| Compound | Symmetry | Method | Result |
|---|---|---|---|
| NbZrHfN<sub>3</sub> | I4mm | r2SCAN | electronic density of states near the Fermi level (within about 0.2 eV) 0.313 states/eV per atom |
| Zn2Re2O7 | Fd-3m | PET-OMat-S (machine-learned potential) | B<sub>0</sub> 151 GPa |